Calculated properties

- diffusion of the pair of substitutional S and a vacancy on Ru sites along the Σ9 (221)[1-10] symmetric tilt grain boundary in CsCl-type RuAl: PBEsol (remark: not checked against measurements; a path might leave an antisite behind; the defect's lowest form includes an antisite, and might come apart) migration barrier in the easiest direction minus the bulk's -0.27 eV, migration barrier in the easiest direction minus the bulk's, plus the segregation energy -2.04 eV
- polar orthorhombic hafnium dioxide (space group Pca21), complex of a substitutional N impurity at the O site and a substitutional F impurity at the O site, charge -1, spin 1/2, on the O site with 3 Hf at a mean 2.10 Å and the O site with 4 Hf at a mean 2.18 Å, about C1 symmetry, nucleus: Hf with 7 O at 2.06 to 2.20 Å, 3.3 Å from the atom with the most spin: HSE06 (remark: hardly checked against measurements for such a metal; this charge is never the stable one; the electron may be partly the host's own; the orbital term is left out, and may be large; the isotropic part lacks core polarization) isotropic ¹⁷⁷Hf hyperfine coupling a -10.2 MHz, axial ¹⁷⁷Hf hyperfine coupling b (A∥ = a + 2b) 2.18 MHz
- the aqueous equilibrium [Co(H2PO4)2(H2O)4] + H2PO4⁻ ⇌ [Co(H2PO4)3(H2O)3]⁻ + H2O, ligand, in any protonation state: phosphate: PBE0-D3(BJ)/SMD//B3LYP-D4 with no outer waters (remark: the same calculation in ωB97M-V/SMD missed its lab check; the method's mean absolute error on like measurements is 10.0 log units) log10 of the binding constant at 25 °C 4.6
- clean AlN(11-20), neutral Sc atom on Al's site, 1.07 nm² cell: r²SCAN+rVV10 (remark: its k-points omit Γ, so the gap may be too wide) highest occupied level of the slab (with Sc in the third atomic layer, relative to vacuum) -6.06 eV, lowest unoccupied level of the slab (with Sc in the third atomic layer, relative to vacuum) -2.05 eV, highest occupied level of the slab (with Sc in the fourth atomic layer, relative to vacuum) -6.10 eV, lowest unoccupied level of the slab (with Sc in the fourth atomic layer, relative to vacuum) -2.08 eV
- hexagonal lanthanum(III) oxide, substitutional C impurity at the La site, μ_tot(q = +3) = 2 μB, μ_tot(q = +2) = 1 μB: DD-r²SCAN (remark: the same atoms are lower as another defect; the host itself traps this carrier about as well) transition level above valence band (+3/+2) 1.01 eV, transition level below conduction band (+3/+2) 5.02 eV
- wurtzite-structure GaN containing 25 at.% calcium and 12.5 at.% niobium relative to total cations, 0 GPa, Ga30Ca12Nb6N48 quasirandom supercell, single configuration, one polar domain: r2SCAN (remark: not checked against measurements; functionals disagree widely) piezoelectric constant e33 -0.07 C/m²
- alpha-quartz silicon dioxide, complex of the Cu interstitial and a substitutional Hf impurity at the Si site, most stable configuration of each charge state: r2SCAN (remark: not checked against measurements) relaxation volume (charge +2, Fermi level at the valence band top) 16.2 Å³, relaxation volume (charge +2, Fermi level at the conduction band bottom) 46.0 Å³
- Ru(0001) (clean), band of the C-H stretch of CH3 bonded to two Ru (the lower in wavenumber of 2 such; one mode per cell) at the reacting site after the step AlMe3 → AlMe2* + Me*, 1.0 nm² surface cell: rev-vdW-DF2 (remark: the product may have lower forms) mean length of the stretching bonds 1.172 Å